DFT results

When interstitial N diffusion in TiSi2 (titanium silicide) (Cmcm, #63) (fastest direction: [001]) is calculated with r2SCAN+rVV10 + harmonic transition-state theory on rescaled r2SCAN geometries and vibrations (remark: not checked against measurements; an unconverged hop may be higher), the common logarithm of the diffusion constant in m² s⁻¹ at 100 °C is -20.8, the common logarithm of the diffusion constant in m² s⁻¹ at 400 °C is -14.2, the common logarithm of the diffusion constant in m² s⁻¹ at 800 °C is -11.1, the activation energy for diffusion from the Arrhenius slope at 400 °C is 1.11 eV and the log₁₀ of the diffusivity prefactor in m²/s at 400 °C is -5.9.